Calculated properties

Q: What does HSE06 with spin-orbit coupling give for monoclinic BiRbP2S6 (P2_1, No. 4)?
A: The E_g,dir − E_g (HSE06+SOC) is 0.12 eV and the HSE06 band gap reduction due to spin-orbit coupling is 0.78 eV.

Q: What does HSE06 with spin-orbit coupling give for K2NiAs2 (Cmcm)?
A: The E_g,dir − E_g (HSE06+SOC) is 0.00 eV and the HSE06 band gap reduction due to spin-orbit coupling is 0.00 eV.

Task: estimate the HSE06 with spin-orbit coupling result for cubic thallium tantalum selenide (I-43m, No. 217).
Answer: E_g,dir − E_g (HSE06+SOC) 0.11 eV and HSE06 band gap reduction due to spin-orbit coupling 0.43 eV

Task: estimate the HSE06 with spin-orbit coupling result for TiIrP (F-43m).
Answer: E_g,dir − E_g (HSE06+SOC) 0.31 eV and HSE06 band gap reduction due to spin-orbit coupling 0.13 eV

Q: What does HSE06 with spin-orbit coupling give for RbAcS2 (P63/mmc)?
A: The E_g,dir − E_g (HSE06+SOC) is 0.03 eV and the HSE06 band gap reduction due to spin-orbit coupling is 0.02 eV.

Q: What does HSE06 with spin-orbit coupling give for rock-salt SrS (Fm-3m)?
A: The E_g,dir − E_g (HSE06+SOC) is 0.51 eV and the HSE06 band gap reduction due to spin-orbit coupling is 0.04 eV.

Task: estimate the HSE06 with spin-orbit coupling result for monoclinic SnInZnN3 (Cm, No. 8).
Answer: E_g,dir − E_g (HSE06+SOC) 0.00 eV and HSE06 band gap reduction due to spin-orbit coupling 0.00 eV

Q: What does HSE06 with spin-orbit coupling give for hexagonal BiBaK (P-62m, No. 189)?
A: The E_g,dir − E_g (HSE06+SOC) is 0.00 eV and the HSE06 band gap reduction due to spin-orbit coupling is 0.23 eV.

Q: What does HSE06 with spin-orbit coupling give for tetragonal CuCsCl2 (I4/mcm, No. 140)?
A: The E_g,dir − E_g (HSE06+SOC) is 0.34 eV and the HSE06 band gap reduction due to spin-orbit coupling is 0.01 eV.

Q: What does HSE06 with spin-orbit coupling give for orthorhombic Cu2SiS3 (Imm2, No. 44)?
A: The E_g,dir − E_g (HSE06+SOC) is 0.03 eV and the HSE06 band gap reduction due to spin-orbit coupling is 0.00 eV.

Task: estimate the HSE06 with spin-orbit coupling result for PbBi2Te2S2 (R-3m).
Answer: E_g,dir − E_g (HSE06+SOC) 0.00 eV and HSE06 band gap reduction due to spin-orbit coupling 0.56 eV

Q: What does HSE06 with spin-orbit coupling give for CsK2Bi (Fm-3m)?
A: The E_g,dir − E_g (HSE06+SOC) is 0.00 eV and the HSE06 band gap reduction due to spin-orbit coupling is 0.50 eV.

Task: estimate the HSE06 with spin-orbit coupling result for orthorhombic AuAgSr2P2 (Pmma, No. 51).
Answer: E_g,dir − E_g (HSE06+SOC) 0.00 eV and HSE06 band gap reduction due to spin-orbit coupling -0.02 eV

Q: What does HSE06 with spin-orbit coupling give for monoclinic Cu2CaTeBr2 (P2_1/c, No. 14)?
A: The E_g,dir − E_g (HSE06+SOC) is 0.75 eV and the HSE06 band gap reduction due to spin-orbit coupling is 0.05 eV.

Task: estimate the HSE06 with spin-orbit coupling result for cubic HfNH (F-43m, No. 216).
Answer: E_g,dir − E_g (HSE06+SOC) 0.19 eV and HSE06 band gap reduction due to spin-orbit coupling 0.00 eV

Q: What does HSE06 with spin-orbit coupling give for monoclinic LuLiOF2 (P2_1/c, No. 14)?
A: The E_g,dir − E_g (HSE06+SOC) is 0.11 eV and the HSE06 band gap reduction due to spin-orbit coupling is 0.01 eV.

Task: estimate the HSE06 with spin-orbit coupling result for trigonal Mo4Te5Se3 (P3m1, No. 156).
Answer: E_g,dir − E_g (HSE06+SOC) 0.00 eV and HSE06 band gap reduction due to spin-orbit coupling 0.18 eV

Task: estimate the HSE06 with spin-orbit coupling result for orthorhombic WSb2O6 (Fmm2, No. 42).
Answer: E_g,dir − E_g (HSE06+SOC) 0.16 eV and HSE06 band gap reduction due to spin-orbit coupling 0.17 eV

Task: estimate the HSE06 with spin-orbit coupling result for trigonal Au3CsTe2 (P-3m1, No. 164).
Answer: E_g,dir − E_g (HSE06+SOC) 0.21 eV and HSE06 band gap reduction due to spin-orbit coupling 0.24 eV

Q: What does HSE06 with spin-orbit coupling give for CaCd2S3 (P-3m1)?
A: The E_g,dir − E_g (HSE06+SOC) is 0.25 eV and the HSE06 band gap reduction due to spin-orbit coupling is 0.02 eV.

Q: What does HSE06 with spin-orbit coupling give for orthorhombic PtRbCsAs2 (Cmcm, No. 63)?
A: The E_g,dir − E_g (HSE06+SOC) is 0.12 eV and the HSE06 band gap reduction due to spin-orbit coupling is 0.02 eV.

Task: estimate the HSE06 with spin-orbit coupling result for AgGaTe2 (I-42d).
Answer: E_g,dir − E_g (HSE06+SOC) 0.00 eV and HSE06 band gap reduction due to spin-orbit coupling 0.23 eV

Task: estimate the HSE06 with spin-orbit coupling result for cubic GaTl2CsF6 (F-43m, No. 216).
Answer: E_g,dir − E_g (HSE06+SOC) 0.11 eV and HSE06 band gap reduction due to spin-orbit coupling 0.51 eV

Q: What does HSE06 with spin-orbit coupling give for orthorhombic Au2KRbTe2 (Pmma, No. 51)?
A: The E_g,dir − E_g (HSE06+SOC) is 0.00 eV and the HSE06 band gap reduction due to spin-orbit coupling is 0.12 eV.